Computed values

| Crystal | Space group | Theory | Remark | Net moment [μB/atom] |
|---|---|---|---|---|
| Hg3Cs2Te2O10 | No. 2 | r²SCAN | - | 0.00 |
| Cd2Pd2Eu | No. 139 | r²SCAN | - | 1.40 |
| MgAl2ZrN4 | I-4 | r²SCAN | - | 0.00 |
| Rb3Sc2CrO6 | C2/m | r²SCAN | the magnetic order is undecided | 0.25 |
| Rb2Mo6Se3S3 | P-6 | r2SCAN+rVV10 | - | 0.00 |
| InNiNaF6 | No. 102 | r2SCAN+U | the magnetic order is undecided | 0.22 |
| TlAgPo | No. 62 | r2SCAN+rVV10 | - | 0.00 |
| BiCo2Y6 | No. 71 | r2SCAN+rVV10 | - | 0.08 |
| Ru2Fe2Sr4O11 | No. 139 | r2SCAN+U | - | 0.00 |
| Rh2K3Rb6O9 | No. 1 | r²SCAN | the magnetic order is undecided | 0.00 |
| IrLa2Si | No. 109 | r²SCAN | - | 0.00 |
| Cs2TeI4 | No. 123 | r2SCAN+rVV10 | - | 0.00 |